DFT results

rev-vdW-DF2 gives monolayer ZrSSe on monolayer HfSe2, Se-Zr-S from the bottom, in the stacking halfway between AbC AcB and AbC BaC (stacking sequence read from the bottom up, capital letters denote anions, lattice-matched by strain) (remark: not checked against measurements; sensitive to the choice of valence shells) an energy difference relative to the AbC AcB stacking configuration of 13.37 meV per unit cell and a vertical distance between the nearest atomic planes of adjacent layers of 3.180 angstrom.
optB86b-vdW predicts that an antiparallel bilayer of CdI2-type ZnBr2 on PtSe2 in AbC CbA stacking (sites lettered from the bottom, anions in capitals, strained to a common lattice) (remark: not checked against measurements; sensitive to the choice of valence shells) has an energy difference relative to the AbC AcB stacking configuration of 62.64 meV per unit cell and a vertical distance between the nearest atomic planes of adjacent layers of 3.775 angstrom.
rev-vdW-DF2 gives monolayer ZrSSe on monolayer PtSe2, Se-Zr-S from the bottom, in the stacking halfway between AbC AcB and AbC BaC (stacking sequence read from the bottom up, capital letters denote anions, lattice-matched by strain) (remark: not checked against measurements; sensitive to the choice of valence shells) an energy difference relative to the AbC AcB stacking configuration of 8.74 meV per unit cell and a vertical distance between the nearest atomic planes of adjacent layers of 3.110 angstrom.
optB86b-vdW gives PtSSe (S/Pt/Se, bottom to top) atop monolayer HfS2, AbC BaC stacking (stacking sequence read from the bottom up, capital letters denote anions, lattice-matched by strain) (remark: not checked against measurements; sensitive to the choice of valence shells) an energy difference relative to the AbC AcB stacking configuration of 7.54 meV per unit cell and a vertical distance between the nearest atomic planes of adjacent layers of 2.946 angstrom.
HSE06-D3(BJ) on r²SCAN+rVV10 geometries predicts that a bilayer of ZrSSe (Se-Zr-S from the bottom) on SnSe2 in AbC CbA stacking (sites lettered from the bottom, anions in capitals, strained to a common lattice) (remark: not checked against measurements; sensitive to the layer spacing, which this method didn't relax) has an energy difference relative to the AbC AcB stacking configuration of 108.64 meV per unit cell.
HSE06-D3(BJ) on r²SCAN+rVV10 geometries predicts that SnSSe (Se/Sn/S, bottom to top) atop monolayer SnSe2, AbC BaC stacking (stacking sequence read from the bottom up, capital letters denote anions, lattice-matched by strain) (remark: not checked against measurements; sensitive to the layer spacing, which this method didn't relax) has an energy difference relative to the AbC AcB stacking configuration of 6.61 meV per unit cell.
rev-vdW-DF2 predicts that a bilayer of SnSSe (S-Sn-Se from the bottom) on HfSe2 midway between AbC AcB and AbC BaC stacking (sites lettered from the bottom, anions in capitals, strained to a common lattice) (remark: not checked against measurements; rough, as the gap is nearly or fully closed; sensitive to the choice of valence shells) has an energy difference relative to the AbC AcB stacking configuration of 19.85 meV per unit cell and a vertical distance between the nearest atomic planes of adjacent layers of 3.111 angstrom.
optB86b-vdW gives a bilayer of HfSSe (S-Hf-Se from the bottom) on ZrS2 in AbC CbA stacking (sites lettered from the bottom, anions in capitals, strained to a common lattice) (remark: not checked against measurements; sensitive to the choice of valence shells) an energy difference relative to the AbC AcB stacking configuration of 61.34 meV per unit cell and a vertical distance between the nearest atomic planes of adjacent layers of 3.469 angstrom.
rev-vdW-DF2 predicts that monolayer PtSSe on monolayer PtS2, Se-Pt-S from the bottom, in the stacking halfway between AbC AcB and AbC BaC (stacking sequence read from the bottom up, capital letters denote anions, lattice-matched by strain) (remark: not checked against measurements; sensitive to the choice of valence shells) has an energy difference relative to the AbC AcB stacking configuration of 32.11 meV per unit cell and a vertical distance between the nearest atomic planes of adjacent layers of 3.012 angstrom.
rev-vdW-DF2 gives a bilayer of BiTeBr (Br-Bi-Te from the bottom) on BiTeBr (Te-Bi-Br from the bottom) in AbC CbA stacking (sites lettered from the bottom, anions in capitals) (remark: not checked against measurements; sensitive to the choice of valence shells) an energy difference relative to the AbC AcB stacking configuration of 78.04 meV per unit cell and a vertical distance between the nearest atomic planes of adjacent layers of 3.723 angstrom.
r²SCAN+rVV10 gives an antiparallel bilayer of MgCl2 on PtS2 with its upper layer shifted 5/6 of the cell's long diagonal from AbC CbA stacking (commensurate cell strained to a common lattice, A/B/C lettering from the lowest plane up, upper case for anions, AbC AcB at a shift of 1/3) (remark: not checked against measurements) an energy difference relative to the AbC AcB stacking configuration of 35.02 meV per unit cell, a vertical distance between the nearest atomic planes of adjacent layers of 3.480 angstrom and a dipole potential step (upper vacuum relative to lower vacuum) of 90.2 mV.
r²SCAN+rVV10 gives an antiparallel bilayer of CdCl2 on SnSe2 with its upper layer shifted 5/12 of the cell's long diagonal from AbC CbA stacking (sites lettered from the bottom, anions in capitals, strained to a common lattice, AbC AcB is at 1/3) (remark: not checked against measurements) an energy difference relative to the AbC AcB stacking configuration of 7.87 meV per unit cell, a vertical distance between the nearest atomic planes of adjacent layers of 3.198 angstrom and a dipole potential step (upper vacuum relative to lower vacuum) of 61.5 mV.
HSE06-D3(BJ) on r²SCAN+rVV10 geometries gives a two-layer stack of MgCl2 atop PtSe2 in antiparallel AbC CbA order (stacking sequence read from the bottom up, capital letters denote anions, lattice-matched by strain) (remark: not checked against measurements; sensitive to the layer spacing, which this method didn't relax) an energy difference relative to the AbC AcB stacking configuration of 84.80 meV per unit cell.